Simulation summary

Calculations on MgBa2Se2I2 (space group I4/mmm) with r2SCAN yield a formation energy from the elements of -2.05 eV atom⁻¹.

With PET-OMAD-S (machine-learned potential), we obtain for Pt2AgAu5 (space group I4/mmm) a formation energy from the elements of 0.02 eV atom⁻¹.

Calculations on ScPt2Zn3 (space group P6/mmm) with PET-MAD-S 1.6 (machine-learned potential) yield a formation energy from the elements of -0.73 eV atom⁻¹.

Calculations on La2NiZnC (space group P4/mmm) with r2SCAN yield a formation energy from the elements of -0.30 eV atom⁻¹.

Calculations on PtSnTiSe6 (space group P3m1) with optB88-vdW yield a formation energy from the elements of -0.60 eV atom⁻¹.

With HSE06, we obtain for BiMg4 (space group P-3m1) a formation energy from the elements of 0.00 eV atom⁻¹.

With PBEsol, we obtain for Cu4ScLi (space group F-43m) a formation energy from the elements of -0.17 eV atom⁻¹.

Calculations on Nb4TaTiN6 (space group P-6m2) with r2SCAN yield a formation energy from the elements of -1.39 eV atom⁻¹.

Calculations on Ga3InAsSb3 (space group Pm) with PET-MAD-S 1.6 (machine-learned potential) yield a formation energy from the elements of -0.25 eV atom⁻¹.

Calculations on NiPtAgW (space group I-4m2) with PET-OMat-S (machine-learned potential) yield a formation energy from the elements of 0.23 eV atom⁻¹.

Calculations on InGaTe2S (space group Cm) with PET-OMAD-S+D3(BJ) (machine-learned potential) yield a formation energy from the elements of -0.34 eV atom⁻¹.

With r2SCAN+SOC, we obtain for LaMo2Si2C (space group P4/mmm) a formation energy from the elements of -0.53 eV atom⁻¹.